First-principles data

[r²SCAN] Fe₃B₂ (P4/mbm, #127): energy of formation = -0.25 eV per atom
[r²SCAN] Cu₂MnCl₄ (Cmmm, #65): energy of formation = -0.99 eV per atom